First-principles data

compound	functional	remark	thermochemical threshold energy at 0 K [eV]
electron-impact fragmentation of IrClBr3 gas into the cation IrClBr2⁺ and the atomic anion Br⁻	PBE0-D3(BJ)//ωB97X-D3(BJ)	not checked against measurements; a ground state's spin is unsure	7.76
gas-phase dissociative electron attachment e⁻ + Si(iPr)4 → Si(iPr)3 + iPr⁻	PBE0-D3(BJ)//ωB97X-D3(BJ)	not checked against measurements	3.68
gas-phase dissociative ionization e⁻ + GaMe2(O2CH) → GaMe2 + O2CH⁺ (rearranged) + 2 e⁻	PBE0-D3(BJ)//ωB97X-D3(BJ)	not checked against measurements	12.52
the gas-phase dissociative electron attachment e⁻ + BiF5 → BiF4 + F⁻	B2GP-PLYP-D3(BJ)//ωB97X-D3(BJ)	not checked against measurements	-0.75